DFT results

r2SCAN+rVV10 predicts that the reaction Si-H* + SiH2Cl2 → Si-Cl* + SiH3Cl on Si0.5Ge0.5(100)-(2×1):H (1 H per dimer atom) (1.22 nm² cell) (remark: one random arrangement of the alloy) has a dTS(Si–Cl) of the bond formed in the reaction of 2.66 angstrom, a dTS(Si–H) of the bond formed in the reaction of 1.59 angstrom, a dTS(Si–H) of the bond cleaved in the reaction of 1.68 angstrom and a lower bound on the imaginary frequency of the transition state of 127 cm^-1.
transition-state theory on rev-vdW-DF2//r2SCAN+rVV10 predicts that the reaction Si-H* + HfCl4 → Si-HfCl3* + HCl (ligand exchange on a hydrogen-ended surface) on Si(111):H with one H bonded to each outermost Si (1.15 nm² cell) (remark: not checked against measurements) has a base-10 logarithm of the rate constant (s⁻¹) at 300 °C, with the adsorbed state as the initial state of -4.5 and a base-10 logarithm of the rate constant (s⁻¹) at 400 °C, with the adsorbed state as the initial state of -2.0.